- ZrNiSi₂ (Pmn2₁), +3% uniaxial strain along [001]: DFT (PBE) cell volume per atom 14.7 A^3/atom